α-cristobalite SiO2(101) with 4.9 single silanols per nm², reaction O-Si(SiCl3)Cl2* + iPrOH → O-Si(SiCl3)Cl(OiPr)* + HCl (co-reactant's ligand exchange; following O-H* + Si2Cl6 → O-Si(SiCl3)Cl2* + HCl; the grafted Si is bonded to one O of the surface; SiCl3 = trichlorosilyl), 1.63 nm² cell by HSE06-D3(BJ)//r2SCAN+rVV10 -> theoretical electronic gap of the thin slab model with its surface states prior to the reaction step 6.80 eV, energy of the slab's highest occupied state with respect to vacuum prior to reaction -8.32 eV, lowest unoccupied eigenvalue of the slab prior to the step (E_vac = 0) -1.52 eV, theoretical band gap Eg of the thin slab with surface states at the transition-state geometry 5.57 eV, theoretical band gap of the thin slab after the reaction step (surface states included, any gas-phase product removed) 6.76 eV, slab HOMO energy vs. vacuum after reaction (any gas-phase product removed) -7.99 eV